DFT results

compound & space group & case & method & DOS near E$_F$ (about ±0.2 eV) [states/eV per atom] \\
\hline
HfTaMo4 & Cmmm & on the lattice of TiTaMo4 & r2SCAN+SOC & 0.486 \\